DFT-r2SCAN gives rhombohedral ordered K0.5Na0.5BO2 [#148] a ρ of 2.44 g/cm^3, an energy above the lowest-energy combination of other phases of 20 meV/atom and an atomization energy per atom of 5.64 eV per atom.
r2SCAN, harmonic predicts that orthorhombic TaNiGe [#62] (element: Ge) has a lowest optical phonon frequency ω_opt(Γ) in r2SCAN (< 0 if imaginary) of 69 cm^-1, a maximum Γ-point phonon frequency ω_max (r²SCAN, no non-analytic term correction) of 305 cm^-1, a lowest cell-doubling phonon frequency (r2SCAN, negative if imaginary) of 53 cm^-1, a r²SCAN minimum phonon frequency (negative if imaginary, otherwise set to 0) of 0 cm^-1, a r²SCAN maximum phonon frequency ω_max of 308 cm^-1 and an average phonon frequency (r2SCAN) of 183 cm^-1.
Boltzmann equation in r2SCAN predicts that delafossite CuScO2 [R-3m] (temperature: 300) has a r²SCAN-calculated mean κ_ph at room temperature of 22.2 W m⁻¹ K⁻¹, a smallest principal value of the lattice thermal conductivity tensor at room temperature from the Boltzmann transport equation with r²SCAN of 19.00 W m⁻¹ K⁻¹, a max-to-min anisotropy ratio of the phonon thermal conductivity at room temperature from r²SCAN BTE calculations of 1.51, a mean relative phonon linewidth at room temperature (BTE, r2SCAN) of 1.6 % and a Wigner coherence term as a fraction of the total lattice thermal conductivity at room temperature (r2SCAN, Boltzmann transport) of 1 %.
DFT-r2SCAN predicts that CaBeSi [P-6m2] has a cell volume per atom of 19.1 Å^3/atom.